{"compound": "amorphous In-Ga-O with In:Ga = 3:1", "system": "O atom (neighbours Ga at 1.88 Å (which has 4 O), Ga at 1.94 Å (5 O), In at 2.12 Å (5 O); 2.93 Å from the defect) at an O vacancy (charge 0; the missing O was bonded to 3 In and 1 Ga; nearest metals Ga at 1.6 Å, In at 1.9 Å, In at 2.4 Å, In at 2.5 Å and In at 3.7 Å)", "method": "LAK with a full core hole on r2SCAN geometries", "remark": "such values missed their lab check; a learned potential made the glass", "ΔE_onset (O K-edge XAS, relative to the same atom without the defect) [eV]": -0.35, "shift of the intensity-weighted mean energy of the O K-edge absorption vs. the same atom with the defect absent [eV]": -0.04}
{"compound": "dissociative attachment process e + SnHF2 → F⁻ + SnHF in the gas phase", "method": "ωB97M-V//ωB97X-D3(BJ)", "remark": "not checked against measurements", "thermochemical threshold at 0 K [eV]": 0.15}